DFT results

According to DFT (PBEsol), the (11-20) surface of BAlAsSb (space group P3m1) (3.8 Å film) has an average nearest-neighbor distance of 2.157 Å, a vertical distance between the film's topmost and bottommost nuclei of 2.952 Å and a minimum nearest-neighbour distance of 1.967 Å.

At the PBE+D3(BJ) level, a sheet of Hf3ZrS4Se4 (space group P3m1) (2 layers) shows an average nearest-neighbor distance of 2.583 Å, a thickness between the outermost atoms of 8.973 Å and an average spacing between neighboring layers of 5.936 Å.

At the DFT (PBE) level, the (112̄0) face of NiAs-type chromium(II) telluride (8.2-Å-thick slab) shows an average nearest-neighbor distance of 2.760 Å, a vertical distance between the film's topmost and bottommost nuclei of 6.516 Å and a minimum nearest-neighbour distance of 2.733 Å.

At the DFT (PBE) level, the (100) face of titanium iridium silicide TiIrSi₂ (space group No. 31) (7.9-Å-thick slab) shows an average nearest-neighbor distance of 2.450 Å, a vertical distance between the film's topmost and bottommost nuclei of 6.258 Å and a minimum nearest-neighbour distance of 2.320 Å.

According to r2SCAN meta-GGA, the (100) face of iron diboride (FeB₂) (space group No. 62) (4.8-Å-thick slab) has an average nearest-neighbor distance of 1.768 Å, a vertical distance between the film's topmost and bottommost nuclei of 3.575 Å and a minimum nearest-neighbour distance of 1.650 Å.

According to DFT (PBEsol), the (112̄0) face of InGaBAs₃ (space group No. 156) (7.8-Å-thick slab) has an average nearest-neighbor distance of 2.284 Å, a vertical distance between the film's topmost and bottommost nuclei of 7.111 Å and a minimum nearest-neighbour distance of 2.033 Å.

At the DFT (PBE) level, a (001) film of AuSn4 (about 10 Å thick, with Bi for the outermost Sn) shows an average nearest-neighbor distance of 2.851 Å, a thickness between the outermost atoms of 8.733 Å and a substituent–host nearest-neighbor distance in the film of 2.838 Å.

At the DFT (PBEsol) level, the (100) surface of Cs2CuNbSe4 (space group Fddd) (5.7 Å film) shows an average nearest-neighbor distance of 2.656 Å, a vertical distance between the film's topmost and bottommost nuclei of 6.400 Å and a minimum nearest-neighbour distance of 2.275 Å.

According to DFT (PBE), the (112̄0) face of BaHfCCl (space group No. 160) (3.6-Å-thick slab) has an average nearest-neighbor distance of 2.376 Å, a vertical distance between the film's topmost and bottommost nuclei of 2.946 Å and a minimum nearest-neighbour distance of 2.046 Å.

According to DFT (PBE), the (112̄0) face of lithium bismuth niobium oxide Li₂BiNbO₆ (space group No. 148) (10.5-Å-thick slab) has an average nearest-neighbor distance of 1.956 Å, a vertical distance between the film's topmost and bottommost nuclei of 9.786 Å and a minimum nearest-neighbour distance of 1.775 Å.

At the DFT (PBE) level, the (100) face of Cd₃SSeTe (space group No. 44) (4.4-Å-thick slab) shows an average nearest-neighbor distance of 2.579 Å, a vertical distance between the film's topmost and bottommost nuclei of 4.343 Å and a minimum nearest-neighbour distance of 2.476 Å.

According to PBE+D3(BJ), a nanosheet of niobium tin sulfide NbSnS₄ (space group No. 12) (1-layer) has an average nearest-neighbor distance of 2.497 Å, a thickness between the outermost atoms of 2.917 Å, a lattice parameter along the a axis of 3.497 Å and a lattice constant b of 6.431 Å.

At the DFT-LDA level, the (010) surface of Os2P2NCl (space group Pc) (16.8 Å film) shows an average nearest-neighbor distance of 2.062 Å, a vertical distance between the film's topmost and bottommost nuclei of 17.46 Å and a minimum nearest-neighbour distance of 1.699 Å.

According to DFT (PBEsol), the (11-20) surface of wurtzite InN (space group P63mc) (3.5 Å film) has an average nearest-neighbor distance of 2.047 Å, a vertical distance between the film's topmost and bottommost nuclei of 1.827 Å and a minimum nearest-neighbour distance of 2.047 Å.

At the DFT-LDA level, the (112̄0) face of cobalt nickel silicide CoNiSi₄ (space group No. 166) (5.6-Å-thick slab) shows an average nearest-neighbor distance of 2.276 Å, a vertical distance between the film's topmost and bottommost nuclei of 3.809 Å and a minimum nearest-neighbour distance of 2.256 Å.

At the DFT (PBEsol) level, the (110) surface of FeCoNi (space group I4mm) (8.7 Å film) shows an average nearest-neighbor distance of 2.408 Å, a vertical distance between the film's topmost and bottommost nuclei of 6.979 Å and a minimum nearest-neighbour distance of 2.362 Å.

At the r2SCAN meta-GGA level, the (001) face of orthorhombic perovskite strontium zirconium oxide (space group No. 62) (8.6-Å-thick slab) shows an average nearest-neighbor distance of 2.122 Å, a vertical distance between the film's topmost and bottommost nuclei of 7.641 Å and a minimum nearest-neighbour distance of 1.925 Å.

According to PBE+D3(BJ), a nanosheet of zirconium nitride iodide (ZrNI) (space group No. 166) (number of layers: 2) has an average nearest-neighbor distance of 2.458 Å, a thickness between the outermost atoms of 17.38 Å and an average spacing between neighboring layers of 10.42 Å.

According to r2SCAN meta-GGA, the (110) face of half-Heusler YAuSn (11.7-Å-thick slab) has an average nearest-neighbor distance of 2.856 Å, a vertical distance between the film's topmost and bottommost nuclei of 9.904 Å and a minimum nearest-neighbour distance of 2.773 Å.

According to DFT (PBE), the (100) face of tantalum vanadium oxide TaVO₅ (space group No. 31) (7.5-Å-thick slab) has an average nearest-neighbor distance of 1.753 Å, a vertical distance between the film's topmost and bottommost nuclei of 6.345 Å and a minimum nearest-neighbour distance of 1.606 Å.

At the DFT (PBEsol) level, the (101̄0) face of wurtzite cadmium(II) selenide (space group No. 186) (14.9-Å-thick slab) shows an average nearest-neighbor distance of 2.596 Å, a vertical distance between the film's topmost and bottommost nuclei of 12.89 Å and a minimum nearest-neighbour distance of 2.518 Å.

According to rev-vdW-DF2, a sheet of 1T-TiSe2 (space group P-3m1) (2 layers) has an average nearest-neighbor distance of 2.553 Å, a thickness between the outermost atoms of 9.184 Å and an average spacing between neighboring layers of 6.078 Å.

At the PBE+D3(BJ) level, a nanosheet of MoSeTe (space group No. 186) (number of layers: 3) shows an average nearest-neighbor distance of 2.595 Å, a thickness between the outermost atoms of 16.69 Å and an average spacing between neighboring layers of 6.597 Å.

At the DFT (PBEsol) level, the (001) surface of AgCuSn (space group I4/mmm) (19.9 Å film) shows an average nearest-neighbor distance of 2.667 Å, a vertical distance between the film's topmost and bottommost nuclei of 17.92 Å and a minimum nearest-neighbour distance of 2.585 Å.